monoclinic CuMg5O6 (Cm) / PBEsol / mean Cu-site bond distance (CN = 5): 2.048 Å
monoclinic LuO7Si2Y (C2) / HSE06@PBE / calculated band gap: 6.64 eV
monoclinic GeMnZn (P21/m) / PBE / calculated gap between occupied and unoccupied bands at the sampled k-points (may overestimate the band gap, reported as 0 below 0.1 eV): 0.00 eV
cubic C12Th (Fm-3m) / PET-OMat-S (machine-learned potential) (remark: without LO-TO splitting) / ω_max(Γ): 977 1/cm
B1 zirconium nitride / PBE (remark: without LO-TO splitting) / ω_max(Γ): 480 1/cm
trigonal CdMgSe3Zn (P3m1) / PBEsol / hole effective mass (harmonic mean over directions): 0.289 m₀
HfWN2 (P-6m2), on the lattice of TiWN2 / LDA / calculated band gap: 0.00 eV
Cs2HgPBr6 (P4/mmm) / r2SCAN / atomic volume: 33.4 Å3/atom